First-principles data

Q: What does r2SCAN+U+rVV10 give for trigonal NiIrCl5 (nickel iridium chloride) [P-3]?
A: The net magnetic moment μ is 0.00 μB per atom.

Task: estimate the r2SCAN+rVV10 result for a (210)-oriented CuAu-ordered Ga2SbAs surface [P-4m2].
Answer: surface formation energy 0.82 J/m2